According to r2SCAN, Ti3Co2Ga3 [P-62m] has an average volume per atom of 14.2 Å³/atom.